Computed values

| Crystal | Space group | System | Functional | Remark | Mean electron mass [m_e] |
|---|---|---|---|---|---|
| ordered In0.2Al0.8P0.8Sb0.2 | Imm2 | - | DFT-r2SCAN | - | 0.38 |
| HfSn2S4Se2 | Cm | - | rev-vdW-DF2 | doubtful: the gap is so narrow that the bands may be inverted | 0.49 |
| Sr3WS6 | C2/m | - | DFT-PBEsol | doubtful: the gap is so narrow that the bands may be inverted | 0.35 |
| NaLiZnS2 | P3m1 | +1.5% equibiaxial strain in (0001), other strain components zero | DFT-r2SCAN | - | 0.23 |
| YHCl2 | P63/mmc | - | rMGGAC | doubtful: the result may have an error that comes from the set-up or the analysis | 1.51 |
| CaRhO6Br | P312 | - | DFT-PBEsol | doubtful: two programs disagree under PBEsol | 1.66 |
| Sc2Bi4O9 | C2/m | - | DFT-r2SCAN | - | 1.32 |
| B6P5As | Cm | - | BEEF-vdW | doubtful | 0.32 |
| C4Cl3CoO4Ge | R3 | - | rVV10 | - | 2.38 |
| ordered Ga0.8Al0.2P | R3m | biaxial ε∥ = +2.4%, (0001) plane | DFT-PBEsol | - | 0.19 |
| C4H12Pb | Pnma | - | r²SCAN+D3(BJ) | - | 0.57 |
| C5FeO5 | C2/c | - | DFT (LDA) | - | 5.04 |
| Rb6OSe2 | P-3m1 | - | MS2 | - | 0.32 |
| C2HI5 | Pnma | P = 1.5 GPa | HSE06+D3(BJ) | - | 0.59 |
| ordered Cs0.5Rb0.5Ag3Te2 | C2/m | - | DFT-PBEsol | - | 0.66 |
| BTe | Fmm2 | +3.38% shear deformation between [010] and [100] | rev-vdW-DF2 | doubtful | 0.30 |
| C6H5NS3 | P21/m | P = 1 GPa | rVV10 | - | 1.46 |
| Si2H12B2N2 | P21/c | - | r²SCAN+rVV10 | - | 0.91 |
| CsYCdCl6 | P312 | - | DFT-HSE06 | - | 0.71 |
| C20H10N4S2 | P-1 | - | HSE06+D3(BJ) | - | 2.12 |
| ordered Cd0.5Hg0.5S0.5Se0.5 | P3m1 | - | DFT-HSE06 | - | 0.08 |
| MgSn2O3 | C2/m | - | rev-vdW-DF2 | - | 0.43 |
| scheelite-type SrWO4 | - | - | rMGGAC | - | 3.32 |
| CrInO4 | P-3m1 | at the lattice parameters of MoInO4 | DFT-r2SCAN | doubtful | 3.25 |